Mn2SiO4 [Pnma] / the RPA on the spins' coupling (on r2SCAN+U's orbitals) / RPA energy gain of ferromagnetic over antiparallel alignment: -20 meV per magnetic atom
cryolite-type CuF6Na3 / the RPA on the spins' coupling (on r2SCAN+U's orbitals) (remark: too small to rank the orders) / RPA energy gain of ferromagnetic over antiparallel alignment: 1 meV per magnetic atom
C2/c ferrous metasilicate clinopyroxene / the RPA on the spins' coupling (on r2SCAN+U's orbitals) (remark: too small to rank the orders) / RPA energy gain of ferromagnetic over antiparallel alignment: -1 meV per magnetic atom
hausmannite (trimanganese tetraoxide) / the RPA on the spins' coupling (on r2SCAN+U's orbitals) / RPA energy gain of ferromagnetic over antiparallel alignment: -58 meV per magnetic atom
molybdenum trifluoride (MoF3) [#167] / the RPA on the spins' coupling (on r2SCAN+U's orbitals) / RPA energy gain of ferromagnetic over antiparallel alignment: -28 meV per magnetic atom / J_RPA for the M–X–M superexchange path: -4.6 meV
Li2Cr4Si4O13 [P-1] / the RPA on the spins' coupling (on r2SCAN+U's orbitals) / RPA energy gain of ferromagnetic over antiparallel alignment: -23 meV per magnetic atom
manganese uranate (MnUO4) [#74] / the RPA on the spins' coupling (on r2SCAN+U's orbitals) (remark: too small to rank the orders) / RPA energy gain of ferromagnetic over antiparallel alignment: 0.0 meV per magnetic atom
Ni(NH3)2C2O4 [#12] / the RPA on the spins' coupling (on r2SCAN+U's orbitals) / RPA energy gain of ferromagnetic over antiparallel alignment: -7 meV per magnetic atom
AgCoO4P [#2] / the RPA on the spins' coupling (on r2SCAN+U's orbitals) (remark: too small to rank the orders) / RPA energy gain of ferromagnetic over antiparallel alignment: -2 meV per magnetic atom
GeMnNa2S4 [#82] / the RPA on the spins' coupling (on r2SCAN+U's orbitals) (remark: too small to rank the orders) / RPA energy gain of ferromagnetic over antiparallel alignment: -2 meV per magnetic atom
NiS3O9 [Cc] / the RPA on the spins' coupling (on r2SCAN+U's orbitals) (remark: too small to rank the orders) / RPA energy gain of ferromagnetic over antiparallel alignment: -1 meV per magnetic atom
CaFe2NaO12Si4 [#1] / the RPA on the spins' coupling (on r2SCAN+U's orbitals) (remark: too small to rank the orders) / RPA energy gain of ferromagnetic over antiparallel alignment: -1 meV per magnetic atom
LiFeGeO4 [R3] / the RPA on the spins' coupling (on r2SCAN+U's orbitals) (remark: too small to rank the orders) / RPA energy gain of ferromagnetic over antiparallel alignment: -4 meV per magnetic atom
ferric phosphate (FePO4) [#63], u: 2.5 / the RPA on the spins' coupling (on r2SCAN+U's orbitals) / RPA energy gain of ferromagnetic over antiparallel alignment: -11 meV per magnetic atom
Zn4MnTe4Se [I-4] / the RPA on the spins' coupling (on r2SCAN+U's orbitals) (remark: too small to rank the orders) / RPA energy gain of ferromagnetic over antiparallel alignment: -1 meV per magnetic atom
Ba2MnO6Te [#225] / the RPA on the spins' coupling (on r2SCAN+U's orbitals) / RPA energy gain of ferromagnetic over antiparallel alignment: -18 meV per magnetic atom
CoPt3O6 [Cmmm] / the RPA on the spins' coupling (on r2SCAN+U's orbitals) (remark: too small to rank the orders) / RPA energy gain of ferromagnetic over antiparallel alignment: -2 meV per magnetic atom
CrGeSbO6 [P-421m] / the RPA on the spins' coupling (on r2SCAN+U's orbitals) / RPA energy gain of ferromagnetic over antiparallel alignment: -8 meV per magnetic atom / J_RPA for the M–X–M superexchange path: -1.9 meV
Ni2V4O9 [Cc] / the RPA on the spins' coupling (on r2SCAN+U's orbitals) / RPA energy gain of ferromagnetic over antiparallel alignment: -25 meV per magnetic atom
Mn3GeO6 [R3], u: 1.7 / the RPA on the spins' coupling (on r2SCAN+U's orbitals) / RPA energy gain of ferromagnetic over antiparallel alignment: -50 meV per magnetic atom
Fe2LiNaO12Sn4 [#5] / the RPA on the spins' coupling (on r2SCAN+U's orbitals) / RPA energy gain of ferromagnetic over antiparallel alignment: -9 meV per magnetic atom
MnTi3V2(PO4)6 [R3] / the RPA on the spins' coupling (on r2SCAN+U's orbitals) / RPA energy gain of ferromagnetic over antiparallel alignment: -11 meV per magnetic atom
FeLi3O5Si [#33] / the RPA on the spins' coupling (on r2SCAN+U's orbitals) / RPA energy gain of ferromagnetic over antiparallel alignment: -170 meV per magnetic atom / J_RPA for the M–X–M superexchange path: -85.2 meV
Sr2PbO4-type manganese orthogermanate / the RPA on the spins' coupling (on r2SCAN+U's orbitals) / RPA energy gain of ferromagnetic over antiparallel alignment: -71 meV per magnetic atom